According to harmonic transition-state theory on RPBE//rev-vdW-DF2, the reaction Ru(CH2CHCH2)2(cod)* → Ru(CH2CHCH2)(CH2CCH2)(cod)* + H* on Ru(0001) precovered with 10.1 H per nm² (1.59 nm² cell, cod: 1,5-cyclooctadiene) (remark: the search may have missed a lower arrangement of the layer; any barrier to entering the layer is left out; may be too fast, as any rise to the separated fragments isn't counted) has a log10 of the reaction probability per collision from the gas (300 °C, if the layer doesn't block it) of -15.7.
At the harmonic transition-state theory on r²SCAN+rVV10//rev-vdW-DF2 level, the reaction Ir(CH2CHCH2)(CO)3* → Ir(CH2CHCH)(CO)3* + H* on Ir(211) precovered with 5.5 H per nm² (1.82 nm² cell) (remark: the same calculation in rev-vdW-DF2 missed its lab check on clean surfaces' barriers; may be too fast, as any rise to the separated fragments isn't counted) shows a log10 of the reaction probability per collision from the gas (300 °C, if the layer doesn't block it) of 0.0.